First-principles data

* diffusion of the pair of substitutional S and a vacancy on Rh sites along the Σ5 (310)[001] symmetric tilt grain boundary in CsCl-type RhAl: r²SCAN (remark: not checked against measurements) point-defect segregation energy from bulk RhAl (negative if exothermic) -2.56 eV